Computed values

H-Ge(111) surface with each top Ge atom singly terminated, etch step (*Ge)3GeBr + HBr(g) → (*Ge)2GeBr2 + *GeH (HBr breaking the Ge-Ge back bond), periodic slab with a lateral area of 1.25 nm²
functional: r2SCAN+rVV10
remark: its k-points omit Γ, so the gap may be too wide
HOMO level of the slab before the etch step (E_vac = 0): -4.98 eV
slab conduction band minimum (CBM) including surface states, relative to vacuum, before reaction: -3.49 eV

α-cristobalite SiO2(101) surface with 4.9 NH2 groups per nm², etch step (*O)2SiF2 + HF(g) → (*O)SiF3 + *OH (HF breaking the Si-O back bond; once the site has reacted with 1 HF), periodic slab with a lateral area of 1.63 nm²
functional: r2SCAN+rVV10
remark: the surface is metastable, as it has a lower form
HOMO level of the slab before the etch step (E_vac = 0): -6.10 eV
slab conduction band minimum (CBM) including surface states, relative to vacuum, before reaction: -0.73 eV
μ⊥(products adsorbed) − μ⊥(initial surface) per cell, positive toward the vacuum: -0.04 e Å

clean GaP(001)-(2×4) mixed-dimer reconstruction, reaction Sb(CH3)3(g) → Sb(CH3)2* + CH3* (dissociative adsorption; Sb(CH3)2 goes to the P atom and CH3 to the Ga atom) at the two atoms of one dimer (bare Ga and bare P), periodic cell with a 2.36 nm² cross section
functional: r2SCAN+rVV10
remark: its k-points omit Γ, so the gap may be too wide
E_HOMO (slab, vs. vacuum, before reaction): -4.89 eV
lowest unoccupied orbital energy of the unreacted slab on the vacuum scale: -3.41 eV

H-passivated diamond(111), one H on each top C atom, etch step (*C)3CH + HF(g) → (*C)3CF + H2(g) (HF replacing H), periodic slab with a lateral area of 0.88 nm²
functional: r2SCAN+rVV10
remark: its k-points omit Γ, so the gap may be too wide
HOMO level of the slab before the etch step (E_vac = 0): -3.98 eV
slab conduction band minimum (CBM) including surface states, relative to vacuum, before reaction: -0.61 eV
vacuum-aligned highest occupied level of the product slab, free of gaseous products: -4.30 eV

silicon (100) surface in the 2×1 reconstruction with one hydrogen atom at each end of every dimer, etch step (*Si)2(*SiH)Si• + COF2(g) → (*Si)2(*SiH)SiF + COF(g) (the dangling bond taking F from COF2), periodic slab with a lateral area of 1.18 nm²
functional: r2SCAN+rVV10
remark: its k-points omit Γ, so the gap may be too wide
HOMO level of the slab before the etch step (E_vac = 0): -5.11 eV
slab conduction band minimum (CBM) including surface states, relative to vacuum, before reaction: -3.98 eV
vacuum-aligned highest occupied level of the product slab, free of gaseous products: -5.44 eV

bare (1-102) surface of α-Al2O3, etch step *OH + *OH → *O + H2O(g) (H2O forming from OH and a neighbouring OH; once the site has reacted with 2 HCl), periodic slab with a lateral area of 1.22 nm²
functional: r2SCAN+rVV10
remark: the initial surface may have a lower form
HOMO level of the slab before the etch step (E_vac = 0): -7.36 eV
slab conduction band minimum (CBM) including surface states, relative to vacuum, before reaction: -2.64 eV

(110) face of GaAs with no preadsorbed species, etch step SOCl2(g) → Cl (on 1 Ga) + SOCl (on 1 As) (SOCl2 breaking its S-Cl bond), periodic slab with a lateral area of 1.35 nm²
functional: r2SCAN+rVV10
remark: its k-points omit Γ, so the gap may be too wide
HOMO level of the slab before the etch step (E_vac = 0): -5.54 eV
slab conduction band minimum (CBM) including surface states, relative to vacuum, before reaction: -3.86 eV

AlN(0001) under H coverage, reaction B(C2H5)3(g) + H* → B(C2H5)2* + C2H6(g) (exchange with a surface group; the molecule's C atom bonds to the surface group's H atom, and the rest of the molecule stays on the surface) at a surface Al atom, H on three of every four top atoms, 1.00 nm² cell
functional: r2SCAN+rVV10
remark: its k-points omit Γ, so the gap may be too wide
E_HOMO (slab, vs. vacuum, before reaction): -8.14 eV
lowest unoccupied orbital energy of the unreacted slab on the vacuum scale: -4.11 eV
vacuum-aligned highest occupied eigenvalue of the slab in the final state without any gas-phase product: -6.11 eV

Si3N4 (amorphous, surface NH2: 4.3 nm⁻², surface NH: 4.3 nm⁻²), etch step (*N)Si(OH)3 + H2O(g) → *NH + Si(OH)4(g) (H2O breaking the last Si-N back bond, with a neighbouring group of the surface as the proton's relay; once the site has reacted with 2 H2O), surface Si with pre-reaction bonds to O of 1.63, 1.64 and 1.64 Å and to N of 1.71 Å, of which the 1.71 Å one breaks, lateral cell area 1.16 nm²
functional: r2SCAN+rVV10
remark: one patch of a glass that a learned potential made; one site of one small amorphous model; the surface is metastable, as it has a lower form
HOMO level of the slab before the etch step (E_vac = 0): -5.04 eV
slab conduction band minimum (CBM) including surface states, relative to vacuum, before reaction: -1.06 eV

hydroxylated hexagonal La2O3(0001), with 10.0 OH per nm², etch step *La + *OH + HF(g) → *La-F + H2O(g) (HF turning OH into H2O), 1.20 nm² cell
functional: r2SCAN+rVV10
remark: the surface has many forms, and lower ones may exist; the surface is metastable, as it has a lower form
HOMO level of the slab before the etch step (E_vac = 0): -4.61 eV
slab conduction band minimum (CBM) including surface states, relative to vacuum, before reaction: -0.85 eV
vacuum-aligned highest occupied level of the product slab, free of gaseous products: -4.63 eV
vacuum-aligned lowest unoccupied level of the product slab, free of gaseous products: -0.86 eV